Calculated properties

At the PBEsol level, ordered Na1.5Li0.5S3 (Cm) (remark: doubtful: the cell and its end members may not have kept one structure) shows an energy of mixing ΔE_mix (reference states: Na2S3 and Li2S3, both in space group Cmc21) of 11.35 meV atom⁻¹.